Formula, Space group, Theory, Result
AmCo2, I41/amd, r2SCAN, density 11.20 g/cm³; energy above competing phases 153 meV/atom; cohesive energy 3.77 eV/atom; states at Fermi level 1.23 per eV per atom
IrInCoS4, "P4_122, No. 91", r2SCAN+rVV10, density 6.24 g/cm³; energy above competing phases 7 meV/atom; cohesive energy 4.53 eV/atom